Task: estimate the r2SCAN+rVV10//rev-vdW-DF2 result for the dissociation of adsorbed CCH2CHCCCHCHC into adsorbed CCHCHCCCHCHC and H on Ir(100) (remark: the same calculation in rev-vdW-DF2 missed its lab check).
Answer: activation energy (Ea) relative to the adsorbed reactant state 0.78 eV

Q: What does HSE06 on r2SCAN geometries give for an O atom (bonded to 3 Zn; to 1 Ga and 3 Zn without the defect; 3.71 Å from the defect) at interstitial H (charge +1; as a hydroxyl; nearest metals Zn at 2.6 Å, Zn at 2.6 Å, Zn at 2.7 Å, Zn at 3.1 Å and Ga at 3.4 Å) in amorphous gallium-zinc oxide (1:5 Ga:Zn) (remark: such values missed their lab check; a learned potential made the glass; includes a lasting rearrangement of the glass)?
A: The ¹⁷O QCC (C_Q) is 5.13 MHz.

Q: What does harmonic transition-state theory on RPBE//rev-vdW-DF2 give for the reaction Ta((CH3)3CN)(HN(CH3)2)(N(CH3)2)2N* → Ta((CH3)3CN)(N(CH3)2)2N* + HN(CH3)2* on N-terminated ε-TaN(10-11)?
A: The log10 k_fwd (s⁻¹) at 200 °C is 10.9, the log10 k_fwd (s⁻¹) at 300 °C is 11.3, the log10 k_fwd (s⁻¹) at 400 °C is 11.7 and the base-10 logarithm of the per-site reverse rate constant in s⁻¹ at 300 °C and unit coverages is -6.7.

Q: What does ωB97X-D3(BJ) give for the gas-phase addition of CH3OH to MoO2(acac)2 giving MoO(CH3O)(acac)2(OH) (acac: acetylacetonate)?
A: The Hirshfeld atomic charge on molybdenum in reactant 1 is 0.93 e, the H–O bond length (reacting bond, second reactant) is 0.96 Å and the H-O Mayer BO (reacting bond, reactant 2) is 0.98.

Q: What does HSE06 give for Hg_{Ga} in zincblende gallium monophosphide (spin magnetic moments of 1 and 0 μB in charge states 0 and -1, respectively) (remark: depends on the cell's size; such barriers missed their lab check, and real ones can be far lower)?
A: The Marcus barrier height for hole trapping at the defect with charge -1 is 0.04 eV.

Task: estimate the RPBE//rev-vdW-DF2 result for the reaction AlCpI2* → AlCpI* + I* on Al/Cu-terminated θ-CuAl2(101) (remark: the top lies below the separated reactants or products).
Answer: activation energy (Ea) relative to the adsorbed reactant state -0.01 eV and apparent activation energy relative to the gas-phase reactant -0.61 eV

Q: What does r2SCAN give for a Zn atom (bonded to 3 O; to 4 O without the defect; 1.54 Å from the defect) at an O vacancy with one H 2.2 Å away (charge -1; as H on metal; the missing O was bonded to 1 In and 3 Zn; the metals nearest to the vacant site are Zn at 1.5 Å, In at 1.9 Å, Zn at 2.4 Å, Zn at 2.5 Å and Zn at 3.7 Å) in a-InGaZnO (In:Ga:Zn = 2:1:2) (remark: such values missed their lab check; a learned potential made the glass; metals trap two of the electrons, and in HSE06 such forms are almost never as stable as charge +1)?
A: The C_Q(⁶⁷Zn) is 12.2 MHz and the electric field gradient asymmetry parameter is 0.57.

Q: What does rev-vdW-DF2 give for Al(CH3)3 on Ru(0001) in the presence of preadsorbed acac (2.5 ligands/nm²) (1.59 nm² cell, acac: acetylacetonate) (remark: an adsorbed state may be short-lived)?
A: The net Bader charge of the adsorbate is 0.13 e, the adsorbate-induced work function change is 0.07 eV and the maximum harmonic vibrational wavenumber of the adsorbate is 3011 cm-1.

Task: estimate the PBEsol result for a foreign Au atom on the (111) crystal face of copper in Fm-3m, no. 225 (Au adatom bound to the {100}-microfaceted (A) step of unreconstructed (557), terrace width 12.4 Å, Au spacing 7.6 Å along the step) (remark: converged only to about 0.04 eV).
Answer: ΔΦ relative to the clean surface 0.03 eV

Q: What does RPBE//rev-vdW-DF2 give for SiH2CH3 adsorbed on Co/Si-terminated CoSi(100) precovered with 1.3 iPr-amd per nm² (1.56 nm² cell, iPr-amd: N,N'-diisopropylacetamidinate) (remark: the same calculation in rev-vdW-DF2 missed its lab check on clean surfaces; the clean surface's cell may differ in width)?
A: The weakening of adsorption relative to the clean surface (positive if weaker) is 0.22 eV.

Q: What does RPBE at r2SCAN's lattice give for Hf on Y's site next to Si on Y's site in cubic Y2O3 in Ia-3 (charge 0, C1 symmetry, local vibrational mode: the 3rd highest of 3) (remark: its lab check passed, but had no case like this)?
A: The harmonic vibrational frequency is 686 cm-1.

Q: What does ωB97M-V//ωB97X-D3(BJ) give for the gas-phase ion-pair formation e⁻ + Cr(C2H4)(CO)4 → Cr(C2H4)(CO)3⁻ + CO⁺ + e⁻ (remark: not checked against measurements; the double hybrid and the other functionals disagree)?
A: The thermodynamic threshold energy at 0 K is 14.23 eV.